We ran revTPSS on Cu3 Pd3 Sb2 in I4̄m2 (on the lattice of Pt3Pd3Sb2) and found that its density of states within about 0.2 eV of the Fermi level is 0.554 states/eV per atom.